{"compound": "KBSe3", "space_group": "#9", "method": "r2SCAN+rVV10", "average volume per atom [A^3/atom]": 25}
{"compound": "Sr2(CN2)Cl2", "space_group": "#12", "method": "r²SCAN", "mass density [g/cm³]": 3.20, "decomposition energy ΔEd (compound minus competing phases) [meV/atom]": -38, "atomisation energy per atom [eV per atom]": 5.16}
{"compound": "titanite-type NaFe(AsO4)F", "method": "r2SCAN+U", "maximum local magnetic moment [μB]": 4.04, "Js [T]": 0.00, "FM stabilisation energy against the most favourable competing order [meV per magnetic atom]": -45}
{"compound": "Li2MgTi3O8", "space_group": "R-3m", "method": "r2SCAN+U", "mass density [g/cm³]": 3.48, "decomposition energy ΔEd (compound minus competing phases) [meV/atom]": 29}
{"compound": "H2IBrO2", "space_group": "#1", "method": "r²SCAN", "clamped-ion dielectric permittivity ε(∞)": 3.12}
{"compound": "lithium indium bromide Li3InBr6", "space_group": "#12", "method": "HSEsol", "calculated minimum direct energy gap [eV]": 3.66, "mass density [g/cm³]": 4.08, "decomposition energy ΔEd (compound minus competing phases) [meV/atom]": 26}
{"compound": "ScHSe", "space_group": "P-6m2", "method": "r²SCAN", "calculated band gap Eg [eV]": 1.1}
{"compound": "Yb2O2(CN2)", "space_group": "#164", "method": "r²SCAN", "average volume per atom [A^3/atom]": 13}
{"compound": "PaCl4F", "space_group": "P-1", "method": "HSE", "calculated minimum direct energy gap [eV]": 3.96}
{"compound": "pre-perovskite PbTiO3", "space_group": "#87", "method": "HSE", "calculated minimum direct energy gap [eV]": 3.51}
{"compound": "TiP2S6", "space_group": "Fdd2", "method": "G₀W₀@r2SCAN", "calculated direct–fundamental quasiparticle gap difference (G₀W₀, electron–hole interaction neglected) [eV]": 0.02}
{"compound": "Fe2Al5", "space_group": "C2/m", "method": "r²SCAN", "maximum local magnetic moment [μB]": 1.48, "Js [T]": 0.00, "abs((N_↑ − N_↓)/(N_↑ + N_↓)) at EF [%]": 0.0, "FM stabilisation energy against the most favourable competing order [meV per magnetic atom]": -47}
{"compound": "CoNi3Zn2P2", "space_group": "Pm", "method": "r²SCAN", "incompressibility [GPa]": 148}
{"compound": "MgCAs2", "space_group": "#122", "method": "HSE", "average volume per atom [A^3/atom]": 17}
{"compound": "potassium lithium antimonide KLi2Sb", "space_group": "#225", "method": "r²SCAN", "net spin moment [Bohr magnetons per atom]": 0.0}
{"compound": "Bi2HgO2Se2", "space_group": "P-4m2", "method": "HSE06+D3", "net spin moment [Bohr magnetons per atom]": 0.0}
{"compound": "K2MgGe4", "space_group": "Fddd", "method": "r²SCAN", "heat of formation [eV per atom]": -0.1}
{"compound": "calcium aluminum phosphide CaAl2P2", "space_group": "#194", "method": "GGA-PBEsol", "calculated band gap Eg [eV]": 0.2}
{"compound": "Co3TeO6", "space_group": "#15", "method": "r2SCAN+U", "mass density [g/cm³]": 5.88, "decomposition energy ΔEd (compound minus competing phases) [meV/atom]": -16}
{"compound": "CsCdAs", "space_group": "P63/mmc", "method": "r2SCAN+rVV10", "heat of formation [eV per atom]": -0.5}
{"compound": "neodymium iron osmium boride Nd2FeOs3B4", "space_group": "#5", "system": "no spin", "method": "GGA-PBE", "heat of formation [eV per atom]": -0.4}
{"compound": "Fe7As", "space_group": "C2/m", "method": "r²SCAN", "heat of formation [eV per atom]": 0.0}
{"compound": "Na2Fe3O4N", "space_group": "#4", "method": "r²SCAN", "net spin moment [Bohr magnetons per atom]": 0.0}
{"compound": "tantalum osmium boride Ta3OsB3", "space_group": "#63", "system": "no spin", "method": "r²SCAN", "calculated band gap Eg [eV]": 0.0}